formula & system & functional & remark & ⁶⁷Zn quadrupole coupling constant (C_Q) [MHz] \\
\hline
amorphous InGaZnO4 quenched at 3 K/ps & Zn atom (bonded to 4 O; to 5 O without the defect; 2.54 Å from the defect) at interstitial H (charge -1; as a hydroxyl; nearest metals Ga at 2.3 Å, Zn at 2.5 Å, Zn at 2.6 Å, In at 3.0 Å and Zn at 3.1 Å) & LAK on r2SCAN geometries & such values missed their lab check; a learned potential made the glass; it may ionize in a larger cell; metals trap two of the electrons, and in HSE06 such forms are almost never as stable as charge +1 & -35.5 \\